Calculated properties

[Ga(H3SiO4)(OH)(H2O)4]⁺ dissolved in water, octahedral, singlet, ligand bound by 1 O, protonated at O ×3; ligand, in any protonation state: silicate by ωB97M-V/SMD//B3LYP-D4 with no outer waters => highest occupied molecular orbital (HOMO) energy -10.896 eV, LUMO level (possibly a diffuse orbital) 0.316 eV, implicit-solvent free energy of solvation -344.9 kJ mol⁻¹, μ (center-of-mass origin) 7.80 D
uncharged aqueous species [AuBr3(H2O)], square-planar configuration, multiplicity 1 by ωB97M-V/SMD//B3LYP-D4 with no outer waters => highest occupied molecular orbital (HOMO) energy -9.900 eV, LUMO level (possibly a diffuse orbital) -2.720 eV, implicit-solvent free energy of solvation -70.2 kJ mol⁻¹, total dipole moment 7.59 D
aqueous [V(OH)2(H2O)4]⁺, octahedral, triplet by ωB97M-V/SMD//B3LYP-D4 with no outer waters => highest occupied molecular orbital (HOMO) energy -9.166 eV, LUMO level (possibly a diffuse orbital) 0.456 eV, implicit-solvent free energy of solvation -361.5 kJ mol⁻¹, μ (center-of-mass origin) 8.99 D
Zn(C2H4O7P2)(H2O)3²⁻ (aq), distorted trigonal bipyramidal, singlet, ligand bound by 2 phosphoryl O, protonated at alcohol O; ligand, in any protonation state: 1-hydroxyethane-1,1-diphosphonate by ωB97M-V/SMD//B3LYP-D4 with no outer waters => highest occupied molecular orbital (HOMO) energy -9.203 eV, LUMO level (possibly a diffuse orbital) 0.558 eV, implicit-solvent free energy of solvation -979.6 kJ mol⁻¹, μ (center-of-mass origin) 22.45 D
aqueous [Cu(NH3)(H2O)2]⁺, distorted T-shaped, singlet by ωB97M-V/SMD//B3LYP-D4 with no outer waters => highest occupied molecular orbital (HOMO) energy -8.848 eV, LUMO level (possibly a diffuse orbital) 0.523 eV, implicit-solvent free energy of solvation -269.2 kJ mol⁻¹, μ (center-of-mass origin) 1.20 D
[VOCl(OH)(H2O)3]⁺ dissolved in water, distorted octahedral structure, 2S + 1 = 1 by ωB97M-V/SMD//B3LYP-D4 with no outer waters => highest occupied molecular orbital (HOMO) energy -11.065 eV, LUMO level (possibly a diffuse orbital) -1.722 eV, implicit-solvent free energy of solvation -389.7 kJ mol⁻¹, μ (center-of-mass origin) 15.40 D
aqueous [Mn(HO2)2(H2O)4], octahedral, sextet, ligand bound by 2 O, protonated at O ×2; ligand, in any protonation state: peroxide by ωB97M-V/SMD//B3LYP-D4 with no outer waters => highest occupied molecular orbital (HOMO) energy -8.226 eV, LUMO level (possibly a diffuse orbital) 0.622 eV, implicit-solvent free energy of solvation -186.2 kJ mol⁻¹, total dipole moment 11.96 D
Ge(C6H4O7)(OH)2(H2O)²⁻ (aq), octahedral, singlet, ligand bound by 1 alcohol O and 2 carboxyl O; ligand, in any protonation state: citrate by ωB97M-V/SMD//B3LYP-D4 with no outer waters => highest occupied molecular orbital (HOMO) energy -9.442 eV, LUMO level (possibly a diffuse orbital) 0.822 eV, implicit-solvent free energy of solvation -772.4 kJ mol⁻¹, μ (center-of-mass origin) 9.96 D